Calculated properties

Crystal  Symmetry  System  Method  Work function [eV]
Ti2In2N(10-11) surface  R-3m  10.8 Å thick film  PBEsol  3.54
FeCo8Ni3(10-10) surface  P-31m  3.7 Å thick film  PBEsol  4.60